formula; space group; method; remark; magnetic moment [μB per atom]
BiAuTeSe; Cm, #8; r²SCAN+rVV10; -; 0.00
Sr2Ga2Te5; Pna21, #33; r2SCAN; -; 0.00
Mo3B; P42/n, #86; r2SCAN; -; 0.00
RuPoBr6; P-31c, #163; r²SCAN+rVV10; -; 0.00
YZrNi2Si2; P-6m2; r2SCAN; -; 0.00
Ru2AgP3; P42/mmc, #131; r²SCAN+rVV10; -; 0.00
V2FeIr; Pmmm; r2SCAN; the magnetic order is undecided; 0.70
Cu2Ge2Te3; Imm2; r²SCAN+rVV10; -; 0.00
IrP2O5; P-1, #2; r²SCAN+rVV10; -; 0.00
FeInO3; Pnma, #62; r2SCAN; -; 0.00
Ta2Mn3Fe; Cmcm, #63; r2SCAN; -; 0.29
NaTi(HF2)F4; P-1, #2; r2SCAN; -; 0.00
Ca6HgO8; Fm-3m, #225; r2SCAN; -; 0.00
NbCr4C3; R-3m, #166; r2SCAN; -; 0.00
TiRuTeO7; C2, #5; r²SCAN+rVV10; -; 0.00
Sr2TiSiO6; I41/amd, #141; r2SCAN; -; 0.00
Ni9Ge; P4/m, #83; r2SCAN; -; 0.51
Nb3S4; C2/m, #12; r²SCAN+rVV10; -; 0.00
Sr2Ge2Si; I4122, #98; r2SCAN; -; 0.00
MnFe3F10; P1, #1; r²SCAN+U; -; 0.00
MgGeTeO6; P312; r²SCAN+U+rVV10; -; 0.00
SrInRuO5; P21/c, #14; r2SCAN; -; 0.00
Co4CuC4; P-3m1, #164; r2SCAN; the magnetic order is undecided; 0.00
Li14MgNi3N6; P31m, #157; r2SCAN; the magnetic order is undecided; 0.09
ZrCoNi4; P63mc; r2SCAN; -; 0.51
SnReCl6; P-31c, #163; r²SCAN+rVV10; -; 0.00
NiAuNO5; P1, #1; r²SCAN+rVV10; the magnetic order is undecided; 0.13
Fr6Te2S; Pnma, #62; r²SCAN+rVV10; -; 0.00
Mg3TiSe5; P2/c, #13; r²SCAN+rVV10; -; 0.00
CsFeSe2; Immm, #71; r2SCAN; -; 0.00
TlAgF4; R-3m, #166; r2SCAN; -; 0.00
Th3Ga2S2; R-3m; r2SCAN; -; 0.00